Simulation summary

compound  system  method  remark  infrared intensity (per cell, field normal to the surface) [km/mol]
hydroxylated (101) face of α-cristobalite SiO2 with 4.9 OH nm⁻² present as single silanols  band of the Si-O stretch of OH bonded to Hf and Si (one mode per cell) at the reacting site before the step O-HfCl3* + MeNH2 → O-HfCl2(NHMe)* + HCl (earlier: HfCl4 binds at O-H and loses Cl as HCl), simulation cell of 1.6 nm²  r2SCAN+rVV10  not checked against measurements; less sure, as it couples to atoms that were held  30